1. H_i near the Si₃N₄/Al₀.₂₅Ga₀.₇₅N interface, both polar faces of Al₀.₂₅Ga₀.₇₅N, in a-Si₃N₄, 5.7 Å from the Si₃N₄/Al₀.₂₅Ga₀.₇₅N(0001̄) interface (N face, interface 2), bound to 1 N for q = +1 and 1 Si for q = -1: hybrid DFT (HSE06) (remark: one site in one model; a metastable level; its rebonding leaves an atom further out short of a bond; the defect moves or rebonds away from this site; the H stays a proton, with its electrons on the stack's own atoms; its depth differs with its charge; this method missed its lab check) thermodynamic charge-state transition energy (0/-1) from the valence band top of Al₀.₂₅Ga₀.₇₅N 0.77 eV, conduction band minimum of Al₀.₂₅Ga₀.₇₅N minus the (0/-1) charge transition level 2.95 eV, 0/-1 trap level above the valence band edge of amorphous Si₃N₄ 0.05 eV, (0/-1) charge transition level below the CBM of amorphous Si₃N₄ 4.39 eV
2. Al on Si's site near the interface of SiO2 on the polar faces of Al0.25Ga0.75N, 1.7 Å into the amorphous SiO2 from interface 1, the metal face, (0001), of Al0.25Ga0.75N against SiO2, at a site bonded to 4 O: DFT (r2SCAN) (remark: one site in one model; the same calculation in HSE06 missed its lab check) thermodynamic charge-state transition energy (0/-1) from the valence band top of Al₀.₂₅Ga₀.₇₅N 0.48 eV